{"compound": "Pb2AlBiO6", "space_group": "Fm-3m", "system": "on the lattice of Ba2AlBiO6", "method": "SCAN0", "calculated direct band gap [eV]": 2.346}